Computed values

Within vdW-DF-cx, orthorhombic W2MoB3 in #63 is found to have a formation energy per atom of -0.4 eV atom⁻¹.